Computed values

Task: estimate the HISS result for a-GaSnZnO_x (Ga:Sn:Zn = 1:2:4) (remark: a learned potential made the glass; larger cells give narrower gaps).
Answer: theoretical gap with tail states 3.35 eV